crystal  space group  case  functional  remark  result
rhombohedral VBO3  R-3, No. 148  -  PBEsol  not the ground state; doubtful: the gap is so narrow that the bands may be crossed or inverted  calculated minimum vertical band gap 0.277 eV
tetragonal Nb4O5  P42/nmc, No. 137  -0.8% biaxial strain in the (110) plane  PBEsol  -  electronic DOS in a window of about ±0.4 eV centered on the Fermi energy 0.298 states/eV per atom; ΔE vs. the undeformed cell 2.262 meV per atom; mean biaxial stress (tension positive) -3.662 GPa
orthorhombic CCl4  Cmc21, No. 36  -  SevenNet-0+D3(BJ) (machine-learned potential)  doubtful: it relaxed to a cell whose proportions differ from the given one's by over 8%  volume per atom 26 Å3/atom
Zr3Ti3Ga2  P-6m2  on the lattice of Zr3Ti3Sn2  HSE06  -  calculated band gap 0.0 eV